{"compound": "reactant adduct in the vapor-phase ligand-exchange step CuI + Al(CH3)2Cl → CuCl + Al(CH3)2I", "system": "spin multiplicity 1", "method": "ωB97X-D3(BJ)", "Cu-I bond length (bond that breaks during the reaction) [Å]": 2.44, "copper-iodine bond order from Mayer analysis for the bond that the reaction breaks": 0.78, "Al-Cl bond length (bond that breaks during the reaction) [Å]": 2.12, "aluminum-chlorine bond order from Mayer analysis for the bond that the reaction breaks": 1.14, "copper–chlorine distance for the bond that the reaction forms [Å]": 3.70, "Mayer bond order of the new Cu–Cl bond made by the reaction": 0.00}